First-principles data

Crystal; Space group; Functional; Result
ordered Cd0.25Zn0.75Se0.75Te0.25; Imm2; PET-MAD-S 1.6+D3(BJ) (machine-learned potential); "Hill-averaged shear modulus GH 23.56 GPa; E_Hill 61.89 GPa; highest Γ-point phonon frequency of the simulation cell 213.5 cm^-1; relative energy vs. R3m ordering 3.080 meV per atom; Poisson's ratio (Hill) 0.313; longitudinal sound velocity vl (polycrystalline) 3.949 km s⁻¹"
LuNa3Cl6; R-3; PET-OMAD-S+D3(BJ) (machine-learned potential); "Hill-averaged shear modulus GH 9.48 GPa; E_Hill 25.19 GPa; C11 34.07 GPa; C12 18.49 GPa; C13 18.68 GPa; C33 42.39 GPa"